Simulation summary

one Zn atom on free-standing pristine monolayer 1T-PtSe2; r2SCAN+rVV10 (remark: not checked against measurements; a trap on the path costs more to leave); through-sheet diffusion barrier from where the atom lands: 1.45 eV
diamond (C), substitutional F (FC), global-minimum configuration found for each charge state; HSE06; (0/-) acceptor level above the valence band: 3.51 eV; pressure coefficient of the energy separation from the VBM up to the (0/-1) level: 2 meV/GPa; pressure coefficient of E_C − ε(0/-1): 4 meV/GPa
the reaction ring-C6* → chain-C6* on Co/Si-terminated CoSi(100), chain-C6: a chain of bare carbon atoms, ring-C6: a ring of bare carbon atoms; harmonic transition-state theory on RPBE//rev-vdW-DF2 (remark: the surface itself rearranges; the barrier may be too low, as DFT didn't follow the whole path); log10(k_1/s⁻¹), forward step, T = 200 °C: 7.9; log10(k_1/s⁻¹), forward step, T = 300 °C: 8.9; log10(k_1/s⁻¹), forward step, T = 400 °C: 9.6; log₁₀ of the backward rate constant k_b (s⁻¹) at 300 °C: -6.8
Cl/Si0.5Ge0.5(100)-(2×1) at a coverage of one Cl on each dimer atom, etch step (*Si)GeCl3 → *SiCl + GeCl2(g) (GeCl2 leaving; once the site has reacted with 2 HCl), before its 2.16 and 2.45 Å bonds break, the reacting Ge has bonded neighbors Cl at 2.15, 2.16, 2.16 Å and Si at 2.45 Å, simulation cell area 1.22 nm²; HSE06-D3(BJ)//r2SCAN+rVV10 with a ωB97M-V cluster correction (remark: r2SCAN+rVV10 missed its lab check on barriers; includes the strain of a crowded layer; one random arrangement of the alloy); kinetic barrier: 1.00 eV
OH⁻ + InH2 fragmentation channel in DEA to gaseous InH2(OH); r2SCAN-D4//ωB97X-D3(BJ) (remark: not checked against measurements); thermodynamic threshold (T = 0 K): 2.19 eV
wurtzite Al0.75Sc0.25N with O on 12.5% of the anion sites and compensating vacancies on 4.17% of the cation sites, stress-free, one quasi-random Al34Sc12N42O6 cell, single domain; PBEsol (remark: the same calculation in r2SCAN+rVV10 missed its lab check); piezoelectric coefficient d33: 16.1 pm/V; piezoelectric coefficient d31: -5.8 pm/V; piezoelectric coefficient d15: -2.7 pm/V; thin-film piezoelectric coefficient d33,f along c, substrate-clamped: 9.88 pm/V
bixbyite In2O3 [Ia-3], Cu substitutional on In (CuIn), global-minimum configuration found for each charge state; r2SCAN (remark: not checked against measurements); charge-state -1 relaxation volume, Fermi level pinned to the valence band edge: -3.3 Å3; defect relaxation volume in charge state -1 at E_F = E_CBM: -8.7 Å3
SiO2 on (11-20) 4H-SiC, C atom (bonded to 4 Si at 1.83 to 1.91 Å; 1.9 Å from the defect's centre; 2.3 Å into the 4H-SiC from the interface) at a Si dangling bond (backed by three C) (charge -1; 0.6 Å into the 4H-SiC from the interface) in a stack; HSE06 ΔSCF (remark: atoms' shifts narrowly missed their lab check; one small model of the interface); E_B(C 1s, with defect) − E_B(C 1s, same atom without defect): -1.03 eV
a-Si3N4 with an areal density of 4.3 per nm² for NH2 and 4.3 per nm² for NH, reaction [C2H3O2]* + Mo(NMe2)4 → NMe2* + [C2H3O2]Mo(NMe2)3 (Mo(NMe2)4 = tetrakis(dimethylamido)molybdenum) at a full inhibitor layer of acetic acid (bound by AcOH + NH2* → C2H3O2* + NH3; 4.3 per nm²), less one molecule per cell,, surface cell area 1.16 nm²; r2SCAN+rVV10 (remark: an unconfirmed saddle; one patch of a glass that a learned potential made; the slab has a lower form); reacting Mo–O bond distance at the saddle point: 3.62 Å; reacting N–Si bond distance at the saddle point: 2.76 Å; reacting Mo–N bond distance at the saddle point: 2.08 Å; reacting O–Si bond distance at the saddle point: 1.69 Å
the gas-phase dissociative electron attachment e⁻ + RhCp(CO)(PF3) → RhCp(PF3)⁻ + CO; r2SCAN-D4//ωB97X-D3(BJ) (remark: not checked against measurements); thermodynamic threshold (T = 0 K): 0.86 eV
adsorbed Au monomer on the p(2×2) buckled-dimer phase of clean Si(100), non-reacted adsorption configuration; rev-vdW-DF2 (remark: the same calculation in r2SCAN+rVV10 missed its lab check; may include a change of the surface itself); energy gain on adsorption of an isolated atom, E(slab) + E(free atom) − E(adatom/slab): 3.33 eV
TiN(001)/m-HfO2(010)/TiN(001) (+3.7 O/nm²), O atom (bonded to 1 Ti at 1.81 Å and 1 Hf at 1.97 Å with an angle of 122°; 2.5 Å from the defect's centre; 1.9 Å into the monoclinic HfO2(010) from the electrode's outer plane) at interstitial F (2.6 Å into the monoclinic HfO2(010) from the electrode's outer plane) in a stack; LAK ΔSCF on r2SCAN geometries (remark: atoms' shifts narrowly missed their lab check; one small model of the interface; includes a wider rearrangement of the stack); E_B(O 1s, with defect) − E_B(O 1s, same atom without defect): -0.59 eV
gaseous RuO(tmm)(CO)2, tmm: trimethylenemethane; ωB97M-V//ωB97X-D3(BJ) (remark: a species has a lower, rearranged form); multiplicity of the electronic ground state: 3
KTaO3 crystallized in a perovskite lattice, (001) thin film at a biaxial misfit strain of +1%, Amm2 symmetry, a ≤ b in pseudocubic notation; PBEsol (remark: not checked against measurements); unit cell parameter a: 4.027 Å; b lattice parameter: 4.027 Å; lattice parameter c: 3.970 Å; V/f.u.: 64.37 Å3; average M–X–M angle between connected octahedra: 176.0 deg
porous OSG low-k dielectric (SiCOH) with Si:CH3 = 3:2 (represented by Si27C18O45H54), reaction Si-CH3 + H2 → Si-H + CH4 of one molecule with one Si-CH3 bond, unreacted molecule beside one 1.84 Å bond chosen for a low-energy saddle point, where the attacked Si has 3 O and 1 C neighbours and the leaving C has 3 H and 1 Si, its other bonds lying at 109°, 111° and 112° to this one; r2SCAN+rVV10 (remark: the glass is a bond-switching model); Si(attacked)–C(leaving) distance: 1.84 Å; distance between the attacked Si and the attacking H of the molecule: 4.49 Å; distance d(H–H) between the molecule's attacking atom and the atom being transferred: 0.74 Å; distance of the transferred hydrogen atom from the leaving carbon atom: 3.56 Å
amorphous InGaZnO4 with 6.9 OH per nm², tricarbonyl(trimethylenemethane)ruthenium adsorbed, 1.16 nm² cell; rev-vdW-DF2//r2SCAN+rVV10 (remark: not checked against measurements; one patch of a glass that a learned potential made; the slab has a lower form); energy change on adsorption of the intact molecule (negative if bound): -0.71 eV
amorphous Al2O3 with 7.2×10¹⁴ OH/cm², reaction [C4H9O3P]H* + Hf(NMe2)4 → [C4H9O3P]Hf(NMe2)3* + HNMe2 (Hf(NMe2)4 = tetrakis(dimethylamido)hafnium) at a full inhibitor layer of butylphosphonic acid (bound by BuPO3H2 + OH* → PC4H10O3* + H2O; 5.4 per nm²), less one molecule per cell,, cell footprint 1.11 nm², gas pressure set to 10 Pa; transition-state theory on HSE06-D3(BJ)//r2SCAN+rVV10 (remark: not checked against measurements; an upper limit; one patch of a glass that a learned potential made; the reference layer relaxed to a lower form; the slab has a lower form; with estimated vibrations); lg(r_net / s⁻¹) per site, competing pathways excluded, T = 150 °C: 4.1; lg(r_net / s⁻¹) per site, competing pathways excluded, T = 250 °C: 4.1; lg(r_net / s⁻¹) per site, competing pathways excluded, T = 350 °C: 4.0
a shorted capacitor of wurtzite Al0.75Sc0.25N (0001) between Ni(111) electrodes, 8 cation planes thick, ordered alloy with zigzag chains of the rarer cation, fcc Ni strained to fit the film, abrupt single-domain model, planes counted from the interface that the polarization points away from; r2SCAN+rVV10 (remark: not checked against measurements); layer-projected DOS at the Fermi energy, cation layer 1: 0.012 per eV per cation; layer-projected DOS at the Fermi energy, cation layer 2: 0.0015 per eV per cation; layer-projected DOS at the Fermi energy, cation layer 3: 0.00016 per eV per cation; layer-projected DOS at the Fermi energy, cation layer 4: 4.1e-05 per eV per cation; layer-projected DOS at the Fermi energy, cation layer 5: 0.00013 per eV per cation; layer-projected DOS at the Fermi energy, cation layer 6: 0.00068 per eV per cation
4H-SiC [P63mc], C on Si's site, 4H polytype, charge 0, C3v symmetry, local vibrational mode: the highest of 3, mostly of atoms other than the defect's C, in a phonon gap; PBEsol at r2SCAN's lattice (remark: its lab check passed, but had no case like this); ω_harm: 722 cm-1
MoO2F2* + BH2* → MoO2F* + BH2F* on Mo(110); r2SCAN+rVV10//rev-vdW-DF2 (remark: the same calculation in rev-vdW-DF2 missed its lab check; the saddle is only one stage's, and another may be higher; DFT didn't follow the whole path); barrier height from the separately adsorbed reactants: 0.82 eV
gas-phase dissociative ionization e⁻ + Ti(NCO)(OMe)3 → Ti(NCO)(OMe)2 + OCH3⁺ (rearranged) + 2 e⁻; B2GP-PLYP-D3(BJ)//ωB97X-D3(BJ) (remark: not checked against measurements); thermodynamic threshold (T = 0 K): 11.37 eV
Ir [Fm-3m], tensile loading in the [211] direction, uniaxial stress state; r2SCAN (remark: past the first instability in r2SCAN); length of the most stretched Ir–Ir bond at 7.5% tensile strain: 2.863 Å; length of the most stretched Ir–Ir bond at 10% tensile strain: 2.913 Å; length of the most stretched Ir–Ir bond at 12.5% tensile strain: 2.962 Å; length of the most stretched Ir–Ir bond at 15% tensile strain: 3.012 Å; length of the most stretched Ir–Ir bond at 17.5% tensile strain: 3.063 Å
a-Ga-Zn-O (cation ratio Ga:Zn = 2:1), O atom (neighbours Ga at 1.80 Å (which has 4 O), Ga at 1.85 Å (4 O), Zn at 2.00 Å (4 O); 3.36 Å from the defect) at an O vacancy (charge +2; the missing O was bonded to 2 Ga and 1 Zn; nearest metals Zn at 2.6 Å, Ga at 2.9 Å, Ga at 3.0 Å, Ga at 3.1 Å and Ga at 3.2 Å); LAK on r2SCAN geometries (remark: such values missed their lab check; a learned potential made the glass); C_Q (e²qQ/h) of ¹⁷O: 3.52 MHz; quadrupolar asymmetry: 0.79
hydroxylated monoclinic HfO2 (-111) facet with 2.3 terminal OH and 2.3 μ-OH groups per nm², O atom (bonded to H and C, and to Hf of the surface; donating an H bond to O) of intact adsorbed acetylacetone (enol), 0.76 nm⁻² coverage; r2SCAN ΔSCF on r2SCAN+rVV10 geometries (remark: not checked against measurements; at best metastable, as a reacted form is lower; a bond of the surface opens); core-level O 1s binding-energy shift (relative to O bonded to H and C in gaseous Hacac): -1.28 eV; initial-state part of the O 1s shift (relative to O bonded to H and C in gaseous Hacac): 0.11 eV; final-state (screening) part of the O 1s shift (relative to O bonded to H and C in gaseous Hacac): -1.39 eV